We ran r2SCAN+rVV10 on a free-standing (011) film of 4 cation layers cut from polar orthorhombic (Pmn21) HfO2 (indexed on a 3.4 × 5.1 × 3.8 Å cell, bare, faces named by its polarization as cut) (remark: this method missed its lab check; the film left that phase as it relaxed, and what it became depends on the search) and found that its cation interlayer relaxation Δd_1,2 vs. bulk (counted from the P+ surface) is 3.8 %, its cation interlayer relaxation Δd_2,3 vs. bulk (counted from the P+ surface) is 3.5 % and its cation interlayer relaxation Δd_3,4 vs. bulk (counted from the P+ surface) is 3.8 %.

When a freestanding Hf₀.₅Zr₀.₅O₂ membrane with (100) faces and 4 cation layers, derived from the polar oIII polymorph (Pca2_1) (polar axis: c, ordering: alternate Hf and Zr planes, adsorbate loading per face: 2 H₂O per 26 Å²) is calculated with r2SCAN+rVV10 (remark: not checked against measurements), the cation interlayer relaxation Δd_1,2 vs. bulk (counted from the P+ surface) is 0.2 %, the cation interlayer relaxation Δd_2,3 vs. bulk (counted from the P+ surface) is 0.1 % and the cation interlayer relaxation Δd_3,4 vs. bulk (counted from the P+ surface) is 0.9 %.

When a substrate-free ZrO₂ film 12 cation layers thick, cut parallel to the (112) plane of the tetragonal P42/nmc crystal (indexed with a = 3.6 Å, b = 3.6 Å, c = 5.2 Å, no adsorbates) is calculated with r2SCAN+rVV10 (remark: this method missed its lab check), the cation interlayer relaxation Δd_1,2 vs. bulk (counted from the surface inward, top and bottom averaged) is -16.2 %, the cation interlayer relaxation Δd_2,3 vs. bulk (counted from the surface inward, top and bottom averaged) is 9.7 %, the cation interlayer relaxation Δd_3,4 vs. bulk (counted from the surface inward, top and bottom averaged) is -1.6 %, the cation interlayer relaxation Δd_4,5 vs. bulk (counted from the surface inward, top and bottom averaged) is 0.3 %, the cation interlayer relaxation Δd_5,6 vs. bulk (counted from the surface inward, top and bottom averaged) is 0.1 % and the cation interlayer relaxation Δd_6,7 vs. bulk (counted from the surface inward, top and bottom averaged) is -0.2 %.